When gaseous Mo(NMe2)4 (name: tetrakis(dimethylamido)molybdenum) is calculated with binary-encounter-Bethe (BEB) theory on Hartree-Fock orbitals with an ωB97M-V threshold (remark: not checked against measurements; its ionization threshold is unsure; Hartree-Fock's electronic state may differ from DFT's), the total electron-impact ionization cross section at 50 eV is 35.3 Å², the total electron-impact ionization cross section at 70 eV is 37.4 Å², the total electron-impact ionization cross section at 100 eV is 36.5 Å², the total electron-impact ionization cross section at 200 eV is 29.1 Å², the total electron-impact ionization cross section at 500 eV is 17.1 Å² and the total electron-impact ionization cross section at 1000 eV is 10.4 Å². When gaseous LaMe (name: methyllanthanum) is calculated with binary-encounter-Bethe (BEB) theory on Hartree-Fock orbitals with an ωB97M-V threshold (remark: not checked against measurements; its ionization threshold is unsure; Hartree-Fock's electronic state may differ from DFT's), the total electron-impact ionization cross section at 50 eV is 11.8 Å², the total electron-impact ionization cross section at 70 eV is 11.3 Å², the total electron-impact ionization cross section at 100 eV is 10.2 Å², the total electron-impact ionization cross section at 200 eV is 7.38 Å², the total electron-impact ionization cross section at 500 eV is 4.07 Å² and the total electron-impact ionization cross section at 1000 eV is 2.40 Å². When gaseous HfF3(NH3) (name: amminetrifluorohafnium) is calculated with binary-encounter-Bethe (BEB) theory on Hartree-Fock orbitals with an ωB97M-V threshold (remark: not checked against measurements; Hartree-Fock's electronic state may differ from DFT's), the total electron-impact ionization cross section at 50 eV is 7.90 Å², the total electron-impact ionization cross section at 70 eV is 9.00 Å², the total electron-impact ionization cross section at 100 eV is 9.37 Å², the total electron-impact ionization cross section at 200 eV is 8.26 Å², the total electron-impact ionization cross section at 500 eV is 5.31 Å² and the total electron-impact ionization cross section at 1000 eV is 3.34 Å². When gaseous HfCp2(NH2)2 (name: diamidobis(cyclopentadienyl)hafnium) is calculated with binary-encounter-Bethe (BEB) theory on Hartree-Fock orbitals with an ωB97M-V threshold (remark: not checked against measurements; Hartree-Fock's electronic state may differ from DFT's), the total electron-impact ionization cross section at 50 eV is 29.4 Å², the total electron-impact ionization cross section at 70 eV is 31.0 Å², the total electron-impact ionization cross section at 100 eV is 30.2 Å², the total electron-impact ionization cross section at 200 eV is 24.0 Å², the total electron-impact ionization cross section at 500 eV is 14.1 Å² and the total electron-impact ionization cross section at 1000 eV is 8.53 Å². When gaseous GeMe2Br (name: bromodimethylgermanium) is calculated with binary-encounter-Bethe (BEB) theory on Hartree-Fock orbitals with an ωB97M-V threshold (remark: not checked against measurements), the total electron-impact ionization cross section at 50 eV is 13.1 Å², the total electron-impact ionization cross section at 70 eV is 13.4 Å², the total electron-impact ionization cross section at 100 eV is 12.6 Å², the total electron-impact ionization cross section at 200 eV is 9.56 Å², the total electron-impact ionization cross section at 500 eV is 5.40 Å² and the total electron-impact ionization cross section at 1000 eV is 3.22 Å². When gaseous Ti(NEt2)2 (name: bis(diethylamido)titanium) is calculated with binary-encounter-Bethe (BEB) theory on Hartree-Fock orbitals with an ωB97M-V threshold (remark: not checked against measurements; Hartree-Fock's electronic state may differ from DFT's), the total electron-impact ionization cross section at 50 eV is 28.3 Å², the total electron-impact ionization cross section at 70 eV is 30.1 Å², the total electron-impact ionization cross section at 100 eV is 29.4 Å², the total electron-impact ionization cross section at 200 eV is 23.4 Å², the total electron-impact ionization cross section at 500 eV is 13.8 Å² and the total electron-impact ionization cross section at 1000 eV is 8.38 Å². We ran binary-encounter-Bethe (BEB) theory on Hartree-Fock orbitals with an ωB97M-V threshold on gaseous TiF(NH3) (name: amminefluorotitanium) (remark: not checked against measurements; Hartree-Fock's electronic state may differ from DFT's; a ground state's spin is unsure) and found that its total electron-impact ionization cross section at 50 eV is 7.70 Å², its total electron-impact ionization cross section at 70 eV is 8.14 Å², its total electron-impact ionization cross section at 100 eV is 8.05 Å², its total electron-impact ionization cross section at 200 eV is 6.69 Å², its total electron-impact ionization cross section at 500 eV is 4.13 Å² and its total electron-impact ionization cross section at 1000 eV is 2.56 Å². We ran binary-encounter-Bethe (BEB) theory on Hartree-Fock orbitals with an ωB97M-V threshold on gaseous ZrCpH2 (name: (cyclopentadienyl)dihydridozirconium) (remark: not checked against measurements; Hartree-Fock's electronic state may differ from DFT's) and found that its total electron-impact ionization cross section at 50 eV is 16.0 Å², its total electron-impact ionization cross section at 70 eV is 16.5 Å², its total electron-impact ionization cross section at 100 eV is 15.8 Å², its total electron-impact ionization cross section at 200 eV is 12.3 Å², its total electron-impact ionization cross section at 500 eV is 7.14 Å² and its total electron-impact ionization cross section at 1000 eV is 4.31 Å². When gaseous BMe2(AsH3) (name: (arsine)dimethylboron) is calculated with binary-encounter-Bethe (BEB) theory on Hartree-Fock orbitals with an ωB97M-V threshold (remark: not checked against measurements), the total electron-impact ionization cross section at 50 eV is 13.5 Å², the total electron-impact ionization cross section at 70 eV is 13.8 Å², the total electron-impact ionization cross section at 100 eV is 13.0 Å², the total electron-impact ionization cross section at 200 eV is 9.81 Å², the total electron-impact ionization cross section at 500 eV is 5.54 Å² and the total electron-impact ionization cross section at 1000 eV is 3.31 Å². We ran binary-encounter-Bethe (BEB) theory on Hartree-Fock orbitals with an ωB97M-V threshold on gaseous Ag(Me-amd) (name: (N,N'-dimethylacetamidinato)silver) (remark: not checked against measurements; Hartree-Fock's electronic state may differ from DFT's) and found that its total electron-impact ionization cross section at 50 eV is 19.1 Å², its total electron-impact ionization cross section at 70 eV is 20.4 Å², its total electron-impact ionization cross section at 100 eV is 20.1 Å², its total electron-impact ionization cross section at 200 eV is 16.3 Å², its total electron-impact ionization cross section at 500 eV is 9.82 Å² and its total electron-impact ionization cross section at 1000 eV is 6.02 Å². When gaseous Sc(MeCp)3 (name: tris(methylcyclopentadienyl)scandium) is calculated with binary-encounter-Bethe (BEB) theory on Hartree-Fock orbitals with an ωB97M-V threshold (remark: not checked against measurements; Hartree-Fock's electronic state may differ from DFT's), the total electron-impact ionization cross section at 50 eV is 41.6 Å², the total electron-impact ionization cross section at 70 eV is 43.9 Å², the total electron-impact ionization cross section at 100 eV is 42.6 Å², the total electron-impact ionization cross section at 200 eV is 33.6 Å², the total electron-impact ionization cross section at 500 eV is 19.6 Å² and the total electron-impact ionization cross section at 1000 eV is 11.9 Å². When gaseous AlEtCl (name: chloro(ethyl)aluminium) is calculated with binary-encounter-Bethe (BEB) theory on Hartree-Fock orbitals with an ωB97M-V threshold (remark: not checked against measurements), the total electron-impact ionization cross section at 50 eV is 11.7 Å², the total electron-impact ionization cross section at 70 eV is 12.0 Å², the total electron-impact ionization cross section at 100 eV is 11.4 Å², the total electron-impact ionization cross section at 200 eV is 8.68 Å², the total electron-impact ionization cross section at 500 eV is 4.93 Å² and the total electron-impact ionization cross section at 1000 eV is 2.95 Å². We ran binary-encounter-Bethe (BEB) theory on Hartree-Fock orbitals with an ωB97M-V threshold on gaseous Si(OH)2(OMe) (name: dihydroxo(methoxo)silicon) (remark: not checked against measurements) and found that its total electron-impact ionization cross section at 50 eV is 9.11 Å², its total electron-impact ionization cross section at 70 eV is 10.1 Å², its total electron-impact ionization cross section at 100 eV is 10.2 Å², its total electron-impact ionization cross section at 200 eV is 8.51 Å², its total electron-impact ionization cross section at 500 eV is 5.20 Å² and its total electron-impact ionization cross section at 1000 eV is 3.21 Å². When gaseous SiH2(iPr) (name: dihydrido(isopropyl)silicon) is calculated with binary-encounter-Bethe (BEB) theory on Hartree-Fock orbitals with an ωB97M-V threshold (remark: not checked against measurements), the total electron-impact ionization cross section at 50 eV is 11.9 Å², the total electron-impact ionization cross section at 70 eV is 12.3 Å², the total electron-impact ionization cross section at 100 eV is 11.7 Å², the total electron-impact ionization cross section at 200 eV is 9.03 Å², the total electron-impact ionization cross section at 500 eV is 5.16 Å² and the total electron-impact ionization cross section at 1000 eV is 3.10 Å². When gaseous Ru(Me-amd)2(CO) (name: carbonylbis(N,N'-dimethylacetamidinato)ruthenium) is calculated with binary-encounter-Bethe (BEB) theory on Hartree-Fock orbitals with an ωB97M-V threshold (remark: not checked against measurements; Hartree-Fock's electronic state may differ from DFT's), the total electron-impact ionization cross section at 50 eV is 33.6 Å², the total electron-impact ionization cross section at 70 eV is 36.1 Å², the total electron-impact ionization cross section at 100 eV is 35.7 Å², the total electron-impact ionization cross section at 200 eV is 29.0 Å², the total electron-impact ionization cross section at 500 eV is 17.3 Å² and the total electron-impact ionization cross section at 1000 eV is 10.6 Å². When gaseous Sn(OMe) (name: methoxotin) is calculated with binary-encounter-Bethe (BEB) theory on Hartree-Fock orbitals with an ωB97M-V threshold (remark: not checked against measurements), the total electron-impact ionization cross section at 50 eV is 8.60 Å², the total electron-impact ionization cross section at 70 eV is 8.77 Å², the total electron-impact ionization cross section at 100 eV is 8.31 Å², the total electron-impact ionization cross section at 200 eV is 6.40 Å², the total electron-impact ionization cross section at 500 eV is 3.69 Å² and the total electron-impact ionization cross section at 1000 eV is 2.22 Å². When gaseous ZnCl(NEt2) (name: chloro(diethylamido)zinc) is calculated with binary-encounter-Bethe (BEB) theory on Hartree-Fock orbitals with an ωB97M-V threshold (remark: not checked against measurements), the total electron-impact ionization cross section at 50 eV is 17.0 Å², the total electron-impact ionization cross section at 70 eV is 18.2 Å², the total electron-impact ionization cross section at 100 eV is 17.9 Å², the total electron-impact ionization cross section at 200 eV is 14.6 Å², the total electron-impact ionization cross section at 500 eV is 8.86 Å² and the total electron-impact ionization cross section at 1000 eV is 5.49 Å². We ran binary-encounter-Bethe (BEB) theory on Hartree-Fock orbitals with an ωB97M-V threshold on gaseous P(OEt)2 (name: diethoxophosphorus) (remark: not checked against measurements) and found that its total electron-impact ionization cross section at 50 eV is 15.0 Å², its total electron-impact ionization cross section at 70 eV is 16.2 Å², its total electron-impact ionization cross section at 100 eV is 16.1 Å², its total electron-impact ionization cross section at 200 eV is 13.0 Å², its total electron-impact ionization cross section at 500 eV is 7.76 Å² and its total electron-impact ionization cross section at 1000 eV is 4.73 Å². We ran binary-encounter-Bethe (BEB) theory on Hartree-Fock orbitals with an ωB97M-V threshold on gaseous SiMe2(NMe2) (name: (dimethylamido)dimethylsilicon) (remark: not checked against measurements) and found that its total electron-impact ionization cross section at 50 eV is 16.3 Å², its total electron-impact ionization cross section at 70 eV is 17.1 Å², its total electron-impact ionization cross section at 100 eV is 16.5 Å², its total electron-impact ionization cross section at 200 eV is 12.9 Å², its total electron-impact ionization cross section at 500 eV is 7.44 Å² and its total electron-impact ionization cross section at 1000 eV is 4.48 Å². We ran binary-encounter-Bethe (BEB) theory on Hartree-Fock orbitals with an ωB97M-V threshold on gaseous NbO2 (name: niobium dioxide) (remark: not checked against measurements; Hartree-Fock's electronic state may differ from DFT's) and found that its total electron-impact ionization cross section at 50 eV is 6.72 Å², its total electron-impact ionization cross section at 70 eV is 7.26 Å², its total electron-impact ionization cross section at 100 eV is 7.28 Å², its total electron-impact ionization cross section at 200 eV is 6.09 Å², its total electron-impact ionization cross section at 500 eV is 3.75 Å² and its total electron-impact ionization cross section at 1000 eV is 2.32 Å². We ran binary-encounter-Bethe (BEB) theory on Hartree-Fock orbitals with an ωB97M-V threshold on gaseous RhCp (name: (cyclopentadienyl)rhodium) (remark: not checked against measurements; Hartree-Fock's electronic state may differ from DFT's) and found that its total electron-impact ionization cross section at 50 eV is 16.7 Å², its total electron-impact ionization cross section at 70 eV is 17.5 Å², its total electron-impact ionization cross section at 100 eV is 17.0 Å², its total electron-impact ionization cross section at 200 eV is 13.6 Å², its total electron-impact ionization cross section at 500 eV is 8.05 Å² and its total electron-impact ionization cross section at 1000 eV is 4.90 Å². When gaseous RuCl(CO)4 (name: tetracarbonylchlororuthenium) is calculated with binary-encounter-Bethe (BEB) theory on Hartree-Fock orbitals with an ωB97M-V threshold (remark: not checked against measurements; Hartree-Fock's electronic state may differ from DFT's), the total electron-impact ionization cross section at 50 eV is 15.4 Å², the total electron-impact ionization cross section at 70 eV is 17.1 Å², the total electron-impact ionization cross section at 100 eV is 17.4 Å², the total electron-impact ionization cross section at 200 eV is 14.7 Å², the total electron-impact ionization cross section at 500 eV is 9.11 Å² and the total electron-impact ionization cross section at 1000 eV is 5.65 Å². When gaseous Ru(CO)4(NCMe) (name: (acetonitrile)tetracarbonylruthenium) is calculated with binary-encounter-Bethe (BEB) theory on Hartree-Fock orbitals with an ωB97M-V threshold (remark: not checked against measurements; Hartree-Fock's electronic state may differ from DFT's), the total electron-impact ionization cross section at 50 eV is 19.3 Å², the total electron-impact ionization cross section at 70 eV is 21.3 Å², the total electron-impact ionization cross section at 100 eV is 21.6 Å², the total electron-impact ionization cross section at 200 eV is 18.2 Å², the total electron-impact ionization cross section at 500 eV is 11.2 Å² and the total electron-impact ionization cross section at 1000 eV is 6.95 Å². When gaseous AlH(NH3) (name: amminehydridoaluminium) is calculated with binary-encounter-Bethe (BEB) theory on Hartree-Fock orbitals with an ωB97M-V threshold (remark: not checked against measurements), the total electron-impact ionization cross section at 50 eV is 8.20 Å², the total electron-impact ionization cross section at 70 eV is 7.91 Å², the total electron-impact ionization cross section at 100 eV is 7.17 Å², the total electron-impact ionization cross section at 200 eV is 5.20 Å², the total electron-impact ionization cross section at 500 eV is 2.87 Å² and the total electron-impact ionization cross section at 1000 eV is 1.70 Å².